Computed values

Within a calculation of effective masses (r2SCAN on HSE06's structure, without spin-orbit coupling), AgCuGa2Se4 [I-4] is found to have an average hole effective mass of 0.73 m0, an electron density-of-states effective mass of 0.09 m0, a smallest principal value of the conduction-band effective mass tensor of 0.09 m0, an electron effective mass in the heaviest direction of 0.10 m0, a vertical energy gap from the conduction band edge to the next band up of 1.93 eV and a valence-band DOS effective mass of 0.87 m0. InHfS4Cl [Pmmn] was studied in r2SCAN+rVV10, averaged at 300 K, where its average hole effective mass equals 1.01 m0. Within r2SCAN+rVV10, averaged at 300 K, RuBi4Br2 [C2/m] is found to have an average hole effective mass of 3.21 m0. Within r2SCAN+rVV10, averaged at 300 K, iodine(III) chloride [P-1] is found to have an average hole effective mass of 1.96 m0. Within a calculation of effective masses (r2SCAN on HSE06+D3's structure, without spin-orbit coupling), YSBr [Pmmn] is found to have an average hole effective mass of 0.59 m0, an electron density-of-states effective mass of 1.07 m0, a smallest principal value of the conduction-band effective mass tensor of 0.52 m0, an electron effective mass in the heaviest direction of 2.16 m0, a vertical energy gap from the conduction band edge to the next band up of 0.43 eV and a valence-band DOS effective mass of 1.28 m0. AlSb [F-43m] was studied in r2SCAN+rVV10, averaged at 300 K, where its average hole effective mass equals 0.38 m0. When AlSb (F-43m) is measured, the hole mass is 0.4 m_e (mean value). Within r2SCAN, averaged at 300 K, Li4FeAs2 [Pma2] is found to have an average hole effective mass of 0.73 m0. Within PBE, averaged at 300 K, Na2Ge2AsP [R3m] is found to have an average hole effective mass of 0.42 m0.